Calculated properties

r2SCAN+U gives Cr3VO6 [R3] (gap: own, wavelength: 589, thickness: 500) a birefringence at 589 nm of 0.069.
r2SCAN gives CoSbS [P213] (gap: own, wavelength: 589, thickness: 500) a birefringence at 589 nm of 0.000.